* amorphous InGaZnO4 (cooled at 270 K/ps), O atom (bonded to 1 Ga and 3 Zn; 1.71 Å from the defect) at interstitial H (charge +1; as a hydroxyl; nearest metals Ga at 2.3 Å, Zn at 2.5 Å, Zn at 2.6 Å, Ga at 2.6 Å and Zn at 2.8 Å): r²SCAN (remark: such values missed their lab check; a learned potential made the glass; includes a lasting rearrangement of the glass) ¹⁷O quadrupole coupling constant (C_Q) -1.57 MHz, electric field gradient asymmetry parameter 0.39
* amorphous In-Ga mixed oxide with a molar In-to-Ga ratio of 2:1, O atom (bonded to 3 In and 1 Ga; 2.95 Å from the defect) at an O vacancy (charge +2; the missing O was bonded to 2 In and 1 Ga; nearest metals Ga at 1.8 Å, In at 2.5 Å, In at 2.6 Å, In at 2.9 Å and In at 3.4 Å): LAK on r2SCAN geometries (remark: such values missed their lab check; a learned potential made the glass; includes a lasting rearrangement of the glass) ¹⁷O quadrupole coupling constant (C_Q) 1.88 MHz
* amorphous oxide with a metal composition of In:Ga:Zn = 2:1:2, O atom (bonded to 2 Ga and 1 Zn; 3.49 Å from the defect) at an O vacancy holding one H (charge -1; as H on metal; the missing O was bonded to 1 In, 1 Ga and 1 Zn; nearest metals Ga at 1.8 Å, Zn at 2.0 Å, In at 2.5 Å, Zn at 3.0 Å and Zn at 3.3 Å): LAK on r2SCAN geometries (remark: such values missed their lab check; a learned potential made the glass; it may ionize in a larger cell; metals trap two of the electrons, and in HSE06 such forms are almost never as stable as charge +1; includes a lasting rearrangement of the glass; the sign means little, as η is near 1) ¹⁷O quadrupole coupling constant (C_Q) -3.84 MHz
* amorphous oxide with a metal composition of In:Ga:Zn = 1:1:4, O atom (bonded to 1 In and 3 Zn; 2.77 Å from the defect) at interstitial H (charge -1; as a hydroxyl; nearest metals Zn at 2.5 Å, Zn at 2.6 Å, In at 2.7 Å, In at 2.8 Å and Zn at 2.9 Å): LAK on r2SCAN geometries (remark: such values missed their lab check; a learned potential made the glass; it may ionize in a larger cell; metals trap two of the electrons, and in HSE06 such forms are almost never as stable as charge +1) ¹⁷O quadrupole coupling constant (C_Q) 3.11 MHz
* amorphous oxide with a metal composition of In:Ga:Zn = 5:1:6, O atom (bonded to 1 In, 1 Ga and 2 Zn; 2.87 Å from the defect) at interstitial H (charge -1; as H on metal; nearest metals Zn at 1.6 Å, In at 2.0 Å, Zn at 3.0 Å, Ga at 3.1 Å and Zn at 3.2 Å): LAK on r2SCAN geometries (remark: such values missed their lab check; a learned potential made the glass; usually not the lowest form at this charge) ¹⁷O quadrupole coupling constant (C_Q) 2.70 MHz
* amorphous oxide with a metal composition of In:Ga:Zn = 3:1:2, O atom (neighbours Ga at 1.84 Å (which has 5 O), In at 2.07 Å (4 O), In at 2.15 Å (6 O); 3.86 Å from the defect) at interstitial H (charge -1; as H on metal; nearest metals Zn at 1.7 Å, In at 1.9 Å, In at 2.8 Å, Zn at 3.0 Å and Zn at 3.2 Å): r²SCAN (remark: such values missed their lab check; a learned potential made the glass; usually not the lowest form at this charge; includes a lasting rearrangement of the glass) ¹⁷O quadrupole coupling constant (C_Q) 4.85 MHz, electric field gradient asymmetry parameter 0.30
* amorphous In-Ga mixed oxide with a molar In-to-Ga ratio of 1:1, O atom (bonded to 2 In and 1 Ga; to 2 In and 2 Ga without the defect; 3.91 Å from the defect) at interstitial H (charge +1; as a hydroxyl; nearest metals In at 2.7 Å, In at 2.7 Å, Ga at 2.8 Å, In at 2.8 Å and In at 2.9 Å): HSE06 on r2SCAN geometries (remark: such values missed their lab check; a learned potential made the glass; includes a lasting rearrangement of the glass) ¹⁷O quadrupole coupling constant (C_Q) 5.10 MHz
* amorphous oxide with a metal composition of In:Ga:Zn = 3:1:1, O atom (neighbours Ga at 1.86 Å (which has 5 O), Ga at 1.90 Å (4 O), In at 2.05 Å (5 O); 2.48 Å from the defect) at an O vacancy holding one H (charge +1; as H on metal; the missing O was bonded to 3 In and 1 Ga; nearest metals Ga at 1.7 Å, In at 2.3 Å, In at 2.6 Å, In at 2.7 Å and In at 3.3 Å): HSE06 on r2SCAN geometries (remark: such values missed their lab check; a learned potential made the glass) ¹⁷O quadrupole coupling constant (C_Q) 5.52 MHz, electric field gradient asymmetry parameter 0.18
* amorphous In-Ga-Zn oxide (In:Ga:Zn = 2:1:1), O atom (bonded to 1 In, 1 Ga and 1 Zn at 1.83 to 2.17 Å), defect-free, quenched sample 7: r²SCAN (remark: such values missed their lab check; a learned potential made the glass) ¹⁷O quadrupole coupling constant (C_Q) 5.05 MHz, electric field gradient asymmetry parameter 0.39
* amorphous oxide with a metal composition of In:Ga:Zn = 1:1:2, O atom (bonded to 1 Ga and 2 Zn; 3.65 Å from the defect) at interstitial H (charge -1; as a hydroxyl; nearest metals Ga at 2.4 Å, In at 2.7 Å, In at 2.8 Å, Zn at 3.0 Å and In at 3.0 Å): LAK on r2SCAN geometries (remark: such values missed their lab check; a learned potential made the glass; it may ionize in a larger cell; metals trap two of the electrons, and in HSE06 such forms are almost never as stable as charge +1; includes a lasting rearrangement of the glass) ¹⁷O quadrupole coupling constant (C_Q) 3.29 MHz
* Ga2O3 (amorphous), O atom (bonded to 3 Ga; 3.00 Å from the defect) at an O vacancy holding one H (charge -1; as H on metal; the missing O was bonded to 3 Ga; nearest metals Ga at 1.3 Å, Ga at 1.8 Å, Ga at 2.5 Å, Ga at 3.0 Å and Ga at 3.1 Å): LAK on r2SCAN geometries (remark: such values missed their lab check; a learned potential made the glass; metals trap two of the electrons, and in HSE06 such forms are almost never as stable as charge +1) ¹⁷O quadrupole coupling constant (C_Q) 4.09 MHz
* amorphous In-Zn mixed oxide with a molar In-to-Zn ratio of 2:1, O atom (bonded to 3 In at 2.06 to 2.11 Å), non-defective cell, melt-quench realization 1: LAK on r2SCAN geometries (remark: such values missed their lab check; a learned potential made the glass; the sign means little, as η is near 1) ¹⁷O quadrupole coupling constant (C_Q) -3.91 MHz